With BEEF-vdW on rescaled rev-vdW-DF2 geometries, we obtain for a layer of atomic F on the Si-terminated hexagonal MoSi2(10-11) surface (5.6 fluorine atoms per square nanometer) (remark: the same calculation in rev-vdW-DF2 missed its lab check on pure metals) a layer adsorption energy per F atom, referenced to HF(g) minus ½ H<sub>2</sub>(g), exothermic negative of -1.24 eV.
With rev-vdW-DF2, we obtain for an F-atom adlayer on ZrSi<sub>2</sub>(021) (Si-terminated) (axes c < a < b, 4.9 F atoms/nm²) (remark: this method missed its lab check on pure metals) a layer adsorption energy per F atom, referenced to HF(g) minus ½ H<sub>2</sub>(g), exothermic negative of -1.33 eV.
Calculations on a layer of atomic F on the Si/Ti-terminated Ti5Si3(0001) surface (10.4 F atoms/nm²) with BEEF-vdW on rescaled rev-vdW-DF2 geometries (remark: the same calculation in rev-vdW-DF2 missed its lab check on pure metals; metastable, as a structure with one of the layer's atoms under the surface lies lower) yield a layer adsorption energy per F atom, referenced to HF(g) minus ½ H<sub>2</sub>(g), exothermic negative of -1.36 eV.
Calculations on the Mo(111) surface bearing a layer of atomic F (9.7 fluorine atoms per square nanometer) with BEEF-vdW on rescaled rev-vdW-DF2 geometries (remark: the same calculation in rev-vdW-DF2 missed its lab check on pure metals) yield a layer adsorption energy per F atom, referenced to HF(g) minus ½ H<sub>2</sub>(g), exothermic negative of -1.35 eV.
With BEEF-vdW on rescaled rev-vdW-DF2 geometries, we obtain for a layer of atomic F on the Al-terminated γ-TiAl(110) surface (indices of the four-atom cell, 10.2 F atoms/nm²) (remark: the same calculation in rev-vdW-DF2 missed its lab check on pure metals) a layer adsorption energy per F atom, referenced to HF(g) minus ½ H<sub>2</sub>(g), exothermic negative of -1.73 eV.